Calculated properties

* MnFePd2 [I4/mmm]: HSE06 (remark: not the ground state) single-crystal elastic constant C44 59.39 GPa, highest spin magnetic moment among all atomic sites 4.395 μB
* CuGaTe2 [Pm], +0.8% biaxial strain in the (001) plane: r²SCAN+D3(BJ) longest Ga bond length in the first coordination shell 2.713 angstrom, strain along the (001) plane normal -0.993 %
* Cs3NaTe4 (cesium sodium telluride) [Immm], +0.8% [001] uniaxial strain: HSE06 longest Cs bond length in the first coordination shell 4.403 angstrom, mean transverse strain ε_trans -0.269 %
* KNaMnH6 [I-4m2]: LDA atomic volume 11.9 Å³ per atom
* Sr-Ca-Sn compound SrCaSn4 [P2/m]: BEEF-vdW atomic volume 33.3 Å³ per atom
* Mg2Zn3O5 [Imm2], -1.5% biaxial strain in the (001) plane: r²SCAN CBM effective mass 0.28 m_0
* Pt-Ni compound Pt5Ni2 [I4/mmm], +1.5% [110] uniaxial strain: AM05 total magnetic moment per atom 0.22 μ_B/atom
* P2Se3 (diphosphorus triselenide) [P-3m1], at the lattice parameters of As2Se3: rev-vdW-DF2 single-crystal elastic constant C44 4.86 GPa, Poisson's ratio from the Hill-averaged bulk and shear moduli 0.181
* Cs2MnF6 [P-3m1], -1% biaxial strain in the (0001) plane: r²SCAN CBM effective mass 4.98 m_0
* BaNiCl6 (barium nickel chloride) [R-3m], at 2 gigapascals: PBEsol+DMFT largest long-lived d-shell local moment in the paramagnetic state 0.028 μB, largest instantaneous d-shell magnetic moment 1.163 μB
* Sm-Mn-Ir compound Sm2MnIr2 [C2/m]: PBEsol formation energy per atom -0.37 eV/atom
* Sr2TaO4 (strontium tantalum oxide) [I4/mmm]: WC average DOS within approximately ±0.2 eV of the Fermi level 0.371 states/eV per atom
* Au2Ge [Fm-3m]: OFR2 formation energy per atom 0.11 eV/atom
* Y6ScGaN8 (yttrium scandium gallium nitride) [P2/m]: r²SCAN (remark: doubtful) CBM effective mass 0.25 m_0
* Ga3Al4BN8 [P3m1]: rMS-RPBEl computed band gap 2.95 eV
* hexagonal C40 titanium disilicide, (10-10) in-plane biaxial strain of +2%, no out-of-plane cell relaxation: LDA average DOS within approximately ±0.2 eV of the Fermi level 0.413 states/eV per atom, ΔE vs. the undeformed cell 13.93 meV atom⁻¹, average of the two in-plane principal stresses (tension taken as positive) 7.970 GPa